Computed values

Q: What does r2SCAN meta-GGA give for a defect pair of Ta at the Hf position and interstitial H in ordered Hf0.5Zr0.5O2 [Pc, monoclinic] (defect with net charge -2 in the polar orthorhombic polymorph, (001) planes occupied alternately by hafnium and zirconium) (remark: such values missed their lab check, which had only other elements)?
A: The initial-state Zr 3d binding-energy shift from the perfect crystal (one atom 2.7 Å from the defect's centre) is -0.12 eV, the initial-state Zr 3d binding-energy shift from the perfect crystal (one atom 2.9 Å from the defect's centre) is -1.04 eV, the initial-state Zr 3d binding-energy shift from the perfect crystal (one atom 3.8 Å from the defect's centre) is -0.43 eV and the initial-state Zr 3d binding-energy shift from the perfect crystal (one atom 4.7 Å from the defect's centre) is -0.41 eV.

Q: What does ωB97M-V/C-PCM//B3LYP-D4 give for aqueous Si-O scission with H3PO4 as the etching species (SiH2(GeH3)-OH cluster for SiGe) (3 more waters included explicitly, 1 mol dm⁻³ etchant, proceeds directly with no adduct) (remark: this method missed its lab check; the change with temperature is unreliable)?
A: The log10 of the Eyring rate per bond in s⁻¹ (80 °C, 1 mol/L of etchant) is -0.6 and the log10 of the Eyring rate per bond in s⁻¹ (160 °C, 1 mol/L of etchant) is 0.1.

Task: estimate the r2SCAN meta-GGA result for a free-standing 3.08 nm thick (001) film of Pt2Si [I4/mmm] (21 atomic layers, both faces Si-terminated, 300 K, current along [010], by projection on atomic spheres).
Answer: share of the ballistic conductance (layer 7 from the top, Si) 0.9 %, share of the ballistic conductance (layer 8 from the top, Pt) 9.3 %, share of the ballistic conductance (layer 9 from the top, Si) 1.0 %, share of the ballistic conductance (layer 10 from the top, Pt) 9.0 % and share of the ballistic conductance (layer 11 from the top, Si) 0.9 %

Task: estimate the transition-state theory on r²SCAN+rVV10 result for the reaction La-O + H2 → La-H + H-O of one molecule with one La-O bond in amorphous La2Si2O7 (at one 2.43 Å bond picked as typical, with the attacked La bonded to 8 O, and the leaving O to 1 Si and 2 La at angles of 108° and 157° to the bond) (remark: not checked against measurements; a learned potential made the glass; other bonds change too; may be several orders of magnitude too high; the search is unsure in glasses with a metal; rough, as the saddle's unstable mode wasn't resolved; the attacked bond doesn't fully break; no tunnelling or back reaction).
Answer: log10 of the rate per bond in s⁻¹ (in equilibrium with the gas at 1 bar, 25 °C) -24.7

Task: estimate the HSE06 on r²SCAN geometries result for an O atom (neighbours Zn at 2.02 Å (which has 4 O), In at 2.08 Å (5 O), In at 2.09 Å (6 O); 2.38 Å from the defect) at interstitial H (charge -1; as H on metal; nearest metals In at 1.8 Å, Zn at 2.0 Å, In at 2.6 Å, Ga at 3.0 Å and Ga at 3.2 Å) in a-In–Ga–Zn–O with cation ratio In:Ga:Zn = 4:1:1 (remark: such values missed their lab check; a learned potential made the glass; usually not the lowest form at this charge).
Answer: quadrupole coupling C_Q of ¹⁷O 5.38 MHz and field-gradient asymmetry η 0.25

Q: What does r2SCAN meta-GGA give for an O atom (bonded to 3 In; 3.37 Å from the defect) at an O vacancy (charge 0; the missing O was bonded to 2 In and 2 Zn; nearest metals In at 1.6 Å, Zn at 1.9 Å, In at 2.2 Å, Zn at 2.7 Å and In at 3.8 Å) in amorphous In-Zn-O with In:Zn = 5:1 (remark: such values missed their lab check; a learned potential made the glass; it may ionize in a larger cell)?
A: The quadrupole coupling C_Q of ¹⁷O is 5.27 MHz and the field-gradient asymmetry η is 0.60.

Task: estimate the GGA-PBEsol result for La-substituted polar orthorhombic ZrO2 with La on 6.25% of cation sites and 1.56% of the O sites vacant to compensate it ((001) film, +1% biaxial strain, Zr30La2O63 SQS cell, homogeneous polarization switching via Pbcm with O crossing the cation planes) (remark: not checked against measurements).
Answer: switching barrier 132.2 meV per formula unit, energy of the reversed state relative to the start, with the dopants left in place 4.9 meV per formula unit and spontaneous polarization (half the charge switched along c) 67.0 μC/cm²

Task: estimate the r²SCAN+rVV10 result for an O vacancy near the interface of SiO2 on Si0.5Ge0.5(001) strained to Si (5.7 Å into the amorphous SiO2 from interface 1, total charge 0, reaction: Si-Si + a free H atom → Si• + H-Si, or a bridge of H) (remark: one path at one site in one model; not checked against measurements).
Answer: energy of the transition state relative to the neutral site alone and a free H atom -0.15 eV and energy of the final state relative to the neutral site alone and a free H atom -1.81 eV

Task: estimate the r²SCAN+rVV10 result for the band of the antisymmetric deformation of SiH3 bonded to Ge (4 modes per cell) at the reacting site after the step Si2H6(g) → SiH3* + SiH3* (at the two atoms of one dimer (bare Ge and bare Ge)) on Ge(001)-2×1 with all other surface sites capped by H (2.6 nm² surface cell) (remark: not checked against measurements; the product may have lower forms).
Answer: infrared intensity (per cell, field normal to the surface) 7.9 km/mol

Task: estimate the transition-state theory with Eckart tunneling on r²SCAN-D4//ωB97X-D3(BJ) result for the ligand-exchange pathway from SnH2Cl2 + AlH3 to SnH3Cl + AlH2Cl in the gas phase (remark: not checked against measurements; part of the path wasn't followed, so the barrier may be higher; overstated, as the saddle lies below the reactants).
Answer: log10 of the rate constant in cm³ molecule⁻¹ s⁻¹ (100 °C, high-pressure limit) -9.4, log10 of the rate constant in cm³ molecule⁻¹ s⁻¹ (200 °C, high-pressure limit) -9.3, log10 of the rate constant in cm³ molecule⁻¹ s⁻¹ (300 °C, high-pressure limit) -9.3 and log10 of the rate constant in cm³ molecule⁻¹ s⁻¹ (400 °C, high-pressure limit) -9.4

Q: What does RPBE//r²SCAN+rVV10 give for the reaction O-ZrCl3* + H2O → O-ZrCl2(OH)* + HCl (co-reactant's ligand exchange; following O-H* + ZrCl4 → O-ZrCl3* + HCl; the grafted Zr is bonded to one O and one OH of the surface) on amorphous HfO2 with 6.7 OH per nm² (1.19 nm² cell) (remark: not checked against measurements; one patch of a glass that a learned potential made)?
A: The reaction energy (from the separated reactants to the separated products) is 0.37 eV, the reaction energy (from the separated reactants to the separated products, at the best site found) is 0.09 eV, the reaction energy (from the separated reactants to the adsorbed products, before desorption) is 0.38 eV and the desorption energy of the gaseous product is -0.01 eV.

Q: What does DFT-LDA give for a bilayer of BiTeCl (Cl-Bi-Te from the bottom) on BiTeCl (Te-Bi-Cl from the bottom) midway between AbC AbC and AbC BcA stacking (sites lettered from the bottom, anions in capitals) (remark: not checked against measurements)?
A: The energy relative to AbC AbC stacking is 16.45 meV per unit cell and the interlayer spacing between the facing atomic planes is 2.747 Å.

Task: estimate the r²SCAN+rVV10 result for one H2 molecule in Si52N56H16 model of Si-rich a-SiN:H with 13% hydrogen content (energetically preferred site in one glass model, centered 2.24 Å from the nearest atom of the unperturbed network, closest approach H–H at 2.16 Å, guest at rest) (remark: the glass is a bond-switching model).
Answer: Bader charge of the molecule -0.01 e, bond length in the molecule 0.748 Å, largest displacement of an atom of the glass 0.06 Å and strain energy of the glass 0.00 eV

Task: estimate the r²SCAN+rVV10 result for the antipolar Pbca phase of HfO2 with La substituted on 6.25% of the cation sites and 1.56% of the O sites vacant for charge compensation (-1% biaxial strain relative to the polar phase's (111) plane, lowest-energy orientation for this phase, one Hf30La2O63 SQS cell).
Answer: volume per cation site 33.17 Å³ and mean in-plane stress (positive if tensile) -4.0 GPa

Task: estimate the r2SCAN meta-GGA result for As substituting for Ga near the interface between Al2O3 and As-terminated GaAs(001) (in GaAs, 2.5 Å off interface 2, lower face (001) of GaAs terminated by As against Al2O3, bonded to 4 As) (remark: one site in one model; shallow levels aren't counted).
Answer: stable charge across the gap of GaAs 0.00 e

Task: estimate the DD-RSH-CAM result for interstitial Co in sphalerite (SZn) (remark: a lower state may be missing; this method missed its lab check on levels).
Answer: zero phonon line (hole capture at charge +1) 2.11 eV, relaxation energy (hole capture at charge +1) 0.71 eV, emission peak if radiative (hole capture at charge +1) 1.39 eV and emission width at 300 K (hole capture at charge +1) 0.47 eV

Task: estimate the PBEsol on r²SCAN geometries result for In on Ti's site at the top of the slip by 1/3[-12-10] on (10-10) in Ti [P63/mmc] (remark: not checked against measurements).
Answer: segregation energy (on the site nearest the fault plane, negative if bound) -0.087 eV and segregation energy (on the lowest site near the fault, negative if bound) -0.158 eV

Q: What does r²SCAN-D4//ωB97X-D3(BJ) give for the gas-phase oxidative addition Rh(hfac)(CO)2 + N2H4 → Rh(hfac)(NH2)2(CO)2 (hfac: hexafluoroacetylacetonate) (remark: the same calculation in ωB97M-V missed its lab check on transition metals' reaction enthalpies; a species has a lower, rearranged form)?
A: The reaction enthalpy at 298 K is -6.0 kJ/mol.

Q: What does HSE06 on r²SCAN geometries give for an O atom (bonded to 3 Ga; 3.52 Å from the defect) at an O vacancy holding two H (charge +2; as one H on metal and a hydroxyl; the missing O was bonded to 3 Ga; nearest metals Ga at 1.9 Å, Ga at 2.3 Å, Ga at 2.5 Å, Ga at 2.7 Å and Ga at 2.9 Å) in non-crystalline Ga2O3 (remark: such values missed their lab check; a learned potential made the glass)?
A: The quadrupole coupling C_Q of ¹⁷O is 4.90 MHz.

Task: estimate the r2SCAN meta-GGA result for iron on the aluminum sublattice at the Al-core 90° Shockley partial dislocation in AlAs [F-43m, cubic] (Burgers vector 1/6⟨112⟩, line along ⟨110⟩, glide plane (111), core structure: glide set, with the double-period reconstruction, one defect per 16.1 Å of line) (remark: not checked against measurements; includes the potential of a charged line, which depends on the cell).
Answer: transition level above the bulk valence band (+1/0, at the core) 1.13 eV

Q: What does BEEF-vdW on rescaled rev-vdW-DF2 geometries give for near-surface diffusion of Cl away from the bulk in Al/Ru-terminated RuAl(110) (1.3 Cl nm⁻², emergence from the most stable subsurface site (2.15–4.3 Å deep) to the most stable surface site) (remark: not checked against measurements; metastable, as a structure with a displaced host atom lies lower; the saddle leads to a state with a displaced host atom; not the effective barrier, as the route passes a lower minimum that would trap the atom)?
A: The energy of the saddle point relative to the starting site (without zero-point energy) is 0.50 eV.

Q: What does DD-PBE0 on HSE06 geometries give for a defect pair of Sn at the Ga position and a Ga vacancy defect in wurtzite GaN [P63mc, hexagonal] (charge 0, spin 1, about Cs symmetry, nucleus: N with 3 Ga at 1.92 to 1.93 Å, with the most spin, mean of 2 alike)?
A: The isotropic ¹⁴N hyperfine coupling a is 17.0 MHz, the axial ¹⁴N hyperfine coupling b (A∥ = a + 2b) is 19.0 MHz, the quadrupole coupling eQVzz/h of ¹⁴N is 4.05 MHz and the net spin on the atom (in its Voronoi cell) is 0.834 electrons.

Q: What does r²SCAN+rVV10 give for a surface F atom (bonded to Al; 0.1 Å below the adsorbate-free surface's top heavy atom; one of 4 alike) beside intact adsorbed TiCl4 on (0001) surface of AlN with three fluorine atoms for every four outermost aluminum atoms (adsorption density 1.00 nm⁻²) (remark: the slab has an unscreened polarization field; a bond of the surface opens)?
A: The bond length F-Al is 1.65 Å.

Q: What does LAK on r²SCAN geometries give for an O atom (bonded to 2 In and 2 Zn at 1.94 to 2.23 Å) in amorphous In-Zn-O with In:Zn = 2:1 (undefected host, quenched structure no. 4) (remark: such values missed their lab check; a learned potential made the glass; the sign means little, as η is near 1)?
A: The quadrupole coupling C_Q of ¹⁷O is -2.85 MHz.

Q: What does RPBE ΔSCF on r²SCAN+rVV10 geometries give for a surface Pd atom (bonded to 9 Pd, and to F of the adsorbate; level with the adsorbate-free surface's top heavy atom; one of 3 alike) beside reacted NF3 (split into F2N (on Pd) and F (on Pd)) on clean (111) surface of palladium (adsorption density 0.95 nm⁻²) (remark: its lab check passed, but had no case like this; other products may be lower)?
A: The core-level Pd 3d5/2 binding energy (from the Fermi level, calibrated to one measured line) is 334.83 eV and the core-level Pd 3d5/2 binding-energy shift (relative to the substrate's own line) is -0.26 eV.

Task: estimate the r²SCAN+rVV10 result for the reaction Si-O + H2S → Si-SH + H-O of one molecule with one Si-O bond in p-OSG (SiCOH) with 2 CH3 per 3 Si (cell composition Si27C18O45H54) (one representative site, d(Si–O) = 1.63 Å, ∠Si–O–Si = 143°, attacked Si bound to 3 O + 1 C, leaving O to 2 Si) (remark: the glass is a bond-switching model).
Answer: zero-point correction to the energy of the molecule beside the bond before it reacts (relative to the free gas and the empty glass) 0.04 eV and zero-point correction to the reaction energy (from the free gas and the empty glass) 0.13 eV

Q: What does ωB97X-D3(BJ) give for gaseous Mg(EtCp)(OH)⁺ (doublet, cation of: (ethylcyclopentadienyl)(hydroxo)magnesium)?
A: The shortest Mg-C distance (center to ligand) is 2.393 Å, the longest Mg-C distance (center to ligand) is 2.475 Å, the Mg-O distance is 1.731 Å and the EtCp-Mg-O angle is 170 degrees.

Task: estimate the DD-r²SCAN result for Cd on Ge's site in rutile GeO2 [P42/mnm] (in its lowest form at each charge) (remark: the supercell may bias an open shell's anisotropy; not checked against measurements).
Answer: slope of the formation energy with tensile biaxial strain in the (001) plane (charge -1, Fermi level at the valence band top) -295 meV/% and slope of the formation energy with tensile strain under uniaxial stress along [100] (charge -1, Fermi level at the valence band top) -77 meV/%

Task: estimate the optB88-vdW//rev-vdW-DF2 result for the elementary step CHCCHCC* → CCCHCC* + H* on CoAl(110) (Al/Co termination, I precoverage 3.3 nm⁻²) (supercell area of 0.91 nm²) (remark: not checked against measurements).
Answer: reaction energy (each species adsorbed separately) 0.18 eV

Q: What does r²SCAN-D4//ωB97X-D3(BJ) give for the ligand-exchange pathway from AlH2F + SiH4 to AlH3 + SiH3F in the gas phase (remark: not checked against measurements; the saddle lies below the separated products)?
A: The activation enthalpy at 298 K (from separated reactants, singlet path) is 42.0 kJ/mol.

Q: What does PBEsol on HSE06 geometries give for a defect pair of Be at the Si position and Mg at the Si position in 4H-CSi [P63mc, hexagonal] (4H polytype, charge 0, spin 1, on the hexagonal site of Si and the hexagonal site of Si, about C1 symmetry) (remark: may be spin-contaminated)?
A: The net spin on all the Be atoms is 0.01 electrons, the net spin on all the C atoms is 1.78 electrons, the net spin on all the Mg atoms is 0.08 electrons and the net spin on all the Si atoms is 0.13 electrons.

Task: estimate the B2GP-PLYP-D3(BJ)//ωB97X-D3(BJ) result for the gas-phase dissociative electron attachment e⁻ + Co(vtms)(CO)2(NO) → Co(CO)2(NO)⁻ + SiMe3(vinyl) (vtms: vinyltrimethylsilane) (remark: not checked against measurements).
Answer: thermochemical threshold energy at 0 K -0.30 eV